Q: What does r2SCAN+rVV10 give for HfCl4 adsorbed on zinc-blende ZnS(110), with one H2S for each top Zn, a third of them split into SH and H (coverage 0.82 per nm², intact) (remark: at best metastable, as a reacted form is lower in r2SCAN+rVV10)?
A: The adsorbate charge state from Bader charge analysis (net charge, electron gain negative) is -0.09 e and the change in vacuum level on adsorption is 0.74 eV.

Q: What does rev-vdW-DF2 give for SiICH3 adsorbed on Si-terminated tetragonal MoSi2(112)?
A: The sum of net atomic Bader charges over the adsorbate is 0.05 e, the adsorption-induced work function change at a coverage of one adsorbate per 1.24 nm² is 0.04 eV and the largest harmonic frequency of the adsorbed species is 3025 cm-1.

Task: estimate the r2SCAN+rVV10 result for SiMe3(OH) adsorbed on bare RuAl(110) (coverage 1.00 per nm², intact).
Answer: adsorbate charge state from Bader charge analysis (net charge, electron gain negative) 0.00 e and work function shift upon adsorption -1.08 eV

Task: estimate the r2SCAN+rVV10 result for SiF4 adsorbed on Si(111), with one H on each top Si atom (coverage 0.87 per nm², intact).
Answer: adsorbate charge state from Bader charge analysis (net charge, electron gain negative) -0.03 e and change in vacuum level on adsorption 0.02 eV

Task: estimate the rev-vdW-DF2 result for CH2C(O)CC(C)O_ads on molybdenum (110).
Answer: sum of net atomic Bader charges over the adsorbate -2.80 e, adsorption-induced work function change at a coverage of one adsorbate per 1.12 nm² -0.08 eV and largest harmonic frequency of the adsorbed species 3071 cm-1

Task: estimate the r2SCAN+rVV10 result for ZnMe2 adsorbed on hydroxylated wurtzite ZnO(0001), with 5.6 bridging OH per nm² (coverage 0.92 per nm², intact) (remark: the slab has an unscreened polarization field; at best metastable, as a reacted form is lower in r2SCAN+rVV10; a bond of the surface opens).
Answer: adsorbate charge state from Bader charge analysis (net charge, electron gain negative) 0.05 e and change in vacuum level on adsorption 0.62 eV

Task: estimate the rev-vdW-DF2 result for Al(CH3CH(CH2)CH3)(N(CH3)2) adsorbed on Al-terminated Al3Ta(110).
Answer: sum of net atomic Bader charges over the adsorbate -0.28 e, adsorption-induced work function change at a coverage of one adsorbate per 1.4 nm² -0.46 eV and largest harmonic frequency of the adsorbed species 2999 cm-1

Q: What does r2SCAN+rVV10 give for N2H4 adsorbate on 4H-SiC(0001) with a complete Si–OH termination layer (coverage 1.02 per nm², intact) (remark: an idealized termination)?
A: The adsorbate charge state from Bader charge analysis (net charge, electron gain negative) is 0.09 e and the change in vacuum level on adsorption is -0.31 eV.